Simulation summary

| compound | case | theory | remark | E_ads − E_ads(clean surface), positive if weaker [eV] |
|---|---|---|---|---|
| Ir(acac)3 on Ir(111) precovered with 15.5 × 10¹⁴ Zn atoms/cm² | 1.61 nm² cell, acac: acetylacetonate | optB88-vdW//rev-vdW-DF2 | the same calculation in rev-vdW-DF2 missed its lab check on clean surfaces; the clean surface was searched harder than the layer; it binds differently on the clean surface | 1.51 |
| TaI5 on Si-terminated TaSi2(10-12) with a preadsorbed N(CH3)2 density of 3.9 × 10¹⁴ cm⁻² | 1.53 nm² cell | r2SCAN+rVV10//rev-vdW-DF2 | the same calculation in rev-vdW-DF2 missed its lab check on clean surfaces; an adsorbed state may be short-lived; it may split as it lands; it binds differently on the clean surface | 1.94 |
| HCl adsorbed on Ni-terminated δ-Ni2Si(100) (axes b < a < c) precovered with 2.9 PF3 per nm² | 1.05 nm² cell | RPBE//rev-vdW-DF2 | the same calculation in rev-vdW-DF2 missed its lab check on clean surfaces; an adsorbed state may be short-lived | 0.22 |
| AlH3(N(CH3)3) adsorbed on Al-terminated θ-CuAl2(001) precovered with 1.1 hfac per nm² | 1.83 nm² cell, hfac: hexafluoroacetylacetonate | rev-vdW-DF2 | this method missed its lab check on clean surfaces; the clean surface's cell may differ in width | -0.19 |
| BH2 adsorbed on a (321) molybdenum surface already carrying 1.8 acetylacetonate groups per square nanometer | 1.67 nm² cell, acac: acetylacetonate | RPBE//rev-vdW-DF2 | the same calculation in rev-vdW-DF2 missed its lab check on clean surfaces; the layer has a lower arrangement that the search missed; the clean surface's cell may differ in width | -0.02 |
| SiH3SiH2SiH2* on Co/Si-terminated CoSi(100) precovered with 3.4 CH2CHCH2/nm² | 1.17 nm² cell | optB88-vdW//rev-vdW-DF2 | the same calculation in rev-vdW-DF2 missed its lab check on clean surfaces; the layer rearranges into a higher form than its reference, and a lower one may exist; an adsorbate has partly split; an adsorbed state may be short-lived | 2.06 |
| Ti(CH3CH(CH3)O)4 adsorbed on Si-terminated C54-TiSi2(111) precovered with 2.8 CH3CH(CH3)O per nm² | 1.82 nm² cell | rev-vdW-DF2 | this method missed its lab check on clean surfaces; the surface itself rearranges; the search may have missed a lower arrangement of the layer; the clean surface was searched harder than the layer; it binds differently on the clean surface | 0.94 |
| Al(CH3)2Cl adsorbed on Al/Ni-terminated NiAl(110) precovered with 7.5 CH3 per nm² | 0.94 nm² cell | optB88-vdW//rev-vdW-DF2 | the same calculation in rev-vdW-DF2 missed its lab check on clean surfaces; an adsorbed state may be short-lived; the layer has a lower arrangement that the search missed; it binds differently on the clean surface | 0.50 |
| SiHI2* on Ni/Si-terminated NiSi(111) precovered with 8.6 CO/nm² | 1.16 nm² cell | optB88-vdW//rev-vdW-DF2 | the same calculation in rev-vdW-DF2 missed its lab check on clean surfaces; the layer rearranges into a higher form than its reference, and a lower one may exist; an adsorbed state may be short-lived | 1.59 |
| SiH2Cl2 on the Si-terminated IrSi(011) surface (axes b < a < c) with a precoverage of 8.9 Cl per nm² | 1.57 nm² cell | rev-vdW-DF2 | this method missed its lab check on clean surfaces; an adsorbed state may be short-lived | 0.12 |
| Rh(C2H4)2(acac) on Rh(211) with 7.9 NH nm⁻² preadsorbed | 1.78 nm² cell, acac: acetylacetonate | rev-vdW-DF2 | this method missed its lab check on clean surfaces; it binds differently on the clean surface | 1.52 |
| (CH3)2NNH2 adsorbed on a (0001) ruthenium surface already carrying 2.5 acetylacetonate groups per square nanometer | 1.59 nm² cell, acac: acetylacetonate | RPBE//rev-vdW-DF2 | the same calculation in rev-vdW-DF2 missed its lab check on clean surfaces; the clean surface's cell may differ in width | 0.55 |
| SiH3Cl adsorbate on a tetragonal WSi2(112) slab with Si termination and a pre-existing O adlayer of 12.9 atoms nm⁻² | 1.24 nm² cell | RPBE//rev-vdW-DF2 | the same calculation in rev-vdW-DF2 missed its lab check on clean surfaces; the surface itself rearranges; it may split as it lands; may include a further rebuilding of the surface; it binds differently on the clean surface | 0.01 |
| SiH2Cl2 on Si-terminated NbSi2(10-12) with a preadsorbed CH3O density of 7.8 × 10¹⁴ cm⁻² | 1.53 nm² cell | optB88-vdW//rev-vdW-DF2 | the same calculation in rev-vdW-DF2 missed its lab check on clean surfaces; the surface itself rearranges; an adsorbed state may be short-lived; it may split as it lands; it binds differently on the clean surface | 0.39 |
| CH3 adsorbed on the Al/Sc-terminated (111) surface of Al3Sc at an acetylacetonate precoverage of 2.5 nm⁻² | 2.03 nm² cell, acac: acetylacetonate | RPBE//rev-vdW-DF2 | the same calculation in rev-vdW-DF2 missed its lab check on clean surfaces; the clean surface's cell may differ in width | 0.34 |
| SiH3CH3 adsorbed on Si-terminated tetragonal MoSi2(112) precovered with 12.1 O per nm² | 1.24 nm² cell | optB88-vdW//rev-vdW-DF2 | the same calculation in rev-vdW-DF2 missed its lab check on clean surfaces; the surface itself rearranges; the layer has a lower arrangement that the search missed; may include a further rebuilding of the surface; it binds differently on the clean surface | -0.35 |
| Co(Me-amd)2 adsorbed on Si-terminated CoSi2(111) precovered with 8.1 Cl per nm² | 1.49 nm² cell, Me-amd: N,N'-dimethylacetamidinate | optB88-vdW//rev-vdW-DF2 | the same calculation in rev-vdW-DF2 missed its lab check on clean surfaces; the surface itself rearranges; includes a transfer of charge that depends on the cell, and is probably overstated; it binds differently on the clean surface | 2.04 |
| Rh(CH2CHCH2) adsorbed on the Al/Rh-terminated (110) surface of RhAl precovered with Al at 11.9 nm⁻² | 1.01 nm² cell | rev-vdW-DF2 | this method missed its lab check on clean surfaces; it binds differently on the clean surface | -2.22 |
| SiH3N(CH3)2 adsorbed on Si-terminated NiSi2(111) precovered with 5.2 CH2CHCH2 per nm² | 1.15 nm² cell | rev-vdW-DF2 | this method missed its lab check on clean surfaces; the surface itself rearranges; the layer has a lower arrangement that the search missed; the search may have missed a lower arrangement of the layer; it binds differently on the clean surface | 0.42 |
| AlH(CH3)2 on Al-terminated RuAl(100) pre-covered with 3.1 Cp nm⁻² | 1.61 nm² cell | optB88-vdW//rev-vdW-DF2 | the same calculation in rev-vdW-DF2 missed its lab check on clean surfaces; an adsorbed state may be short-lived; the clean surface's cell may differ in width; it binds differently on the clean surface | 0.82 |
| SiH2Cl adsorbed on Si-terminated MnP-type RhSi(011) (axes b < a < c) precovered with 4.4 PF3 per nm² | 1.58 nm² cell | rev-vdW-DF2 | this method missed its lab check on clean surfaces; an adsorbed state may be short-lived | 0.89 |
| SiHCl3 adsorption on the Ru/Si-terminated CsCl-type RuSi(110) surface bearing 7.2 Cl per nm² | 0.97 nm² cell | rev-vdW-DF2 | this method missed its lab check on clean surfaces; an adsorbed state may be short-lived; it may split as it lands; it binds differently on the clean surface | 0.01 |
| adsorbed IrCl(CO)3 on IrAl(110) (mixed Al/Ir termination, Cl precoverage 5.9 nm⁻²) | 1.02 nm² cell | rev-vdW-DF2 | this method missed its lab check on clean surfaces; the layer rearranges into a higher form than its reference, and a lower one may exist; an adsorbed state may be short-lived; it may split as it lands | 0.89 |
| SiHCl3 adsorbed on Si-terminated Mo3Si(110) precovered with 11.8 N per nm² | 1.35 nm² cell | RPBE//rev-vdW-DF2 | the same calculation in rev-vdW-DF2 missed its lab check on clean surfaces; the surface itself rearranges; the layer rearranges into a lower form than its reference; may include a further rebuilding of the surface; it binds differently on the clean surface | 0.05 |